Computed values

r2SCAN+rVV10 run on C₂H₄ adsorbed on a freestanding graphene sheet, coverage 0.77 per nm², intact finished: adsorption energy E_ads (negative = exothermic) = -0.20 eV
DFT (r2SCAN) run on a-InGaZnO₄ at a low density of 5.53 g/cm³, Zn atom (bonded to 5 O; 3.66 Å from the defect) at an O vacancy (charge +2; the missing O was bonded to 2 In and 1 Zn; nearest metals In at 2.2 Å, In at 2.4 Å, Zn at 2.6 Å, Zn at 3.7 Å and Zn at 3.7 Å) (remark: such values missed their lab check; a learned potential made the glass; the sign means little, as η is near 1) finished: ⁶⁷Zn quadrupolar coupling constant C_Q = 11.2 MHz, electric field gradient asymmetry parameter = 0.96
DFT (r2SCAN) run on non-crystalline In–Ga–Zn oxide with [In]:[Ga]:[Zn] = 5:1:3, O atom (bonded to 3 In; 2.97 Å from the defect) at an O vacancy holding two H (charge 0; as two H on metals; the missing O was bonded to 3 In and 1 Zn; nearest metals In at 2.0 Å, In at 2.5 Å, Zn at 2.5 Å, In at 2.7 Å and In at 2.8 Å) (remark: not checked against measurements; a learned potential made the glass; includes a lasting rearrangement of the glass; with the core hole its sign may differ) finished: initial-state ΔBE(O 1s) vs. the O mean in the defect-free film = -0.89 eV, O 1s binding energy shift without final-state effects, relative to the same atom in the absence of the defect = -0.04 eV
DFT (r2SCAN) run on wurtzite GaN (P63mc) finished: on-site spring constant k_min of gallium in the most compliant direction = 18.7 eV/Å², on-site IFC of Ga (intermediate axis) = 19.2 eV/Å², on-site force constant of Ga along the stiffest direction = 19.2 eV/Å²
rev-vdW-DF2 run on Si₃H₈ adsorbed on a silicon-terminated TaSi₂(101̄2) slab precovered with 6.5 iodine atoms per nm², 1.53 nm² cell (remark: the search may have missed a lower arrangement of the layer; a rough estimate, and no saddle) finished: penetration barrier through the adlayer, relative to the gas-phase molecule = 1.30 eV
HSE06 on r2SCAN geometries run on amorphous indium zinc oxide with an atomic In:Zn ratio of 1:3, O atom (neighbours Zn at 1.92 Å (which has 3 O), Zn at 1.93 Å (4 O), Zn at 2.01 Å (4 O), In at 2.13 Å (6 O); 2.42 Å from the defect) with the most spin in its sphere at interstitial H (charge 0; as H on metal; nearest metals Zn at 1.6 Å, Zn at 1.7 Å, Zn at 2.8 Å, In at 2.9 Å and Zn at 3.4 Å) (remark: a learned potential made the glass; the structure isn't a minimum in HSE06; this form is never the stable one in HSE06) finished: Ns↑ − Ns↓ in the atom's PAW sphere = 0.005 electrons, p spin population ρp inside the atom's PAW sphere = 0.178 electrons
HSE06 on r2SCAN geometries run on amorphous gallium zinc oxide with an atomic Ga:Zn ratio of 1:2, O atom (bonded to 1 Ga and 3 Zn; 3.46 Å from the defect) at interstitial H (charge -1; as a hydroxyl; nearest metals Ga at 2.3 Å, Zn at 2.3 Å, Zn at 2.4 Å, Zn at 2.6 Å and Zn at 2.7 Å) (remark: such values missed their lab check; a learned potential made the glass; metals trap two of the electrons, and in HSE06 such forms are almost never as stable as charge +1; includes a lasting rearrangement of the glass) finished: ¹⁷O QCC (C_Q) = -1.58 MHz
CCSD(T)//ωB97X-D3(BJ) run on the gas-phase dissociative ionization e⁻ + Si(OH)2(OMe) → Si(OH)2 + OCH3⁺ (rearranged) + 2 e⁻ (remark: not checked against measurements) finished: minimum energy thermochemically required for the reaction at 0 K = 10.01 eV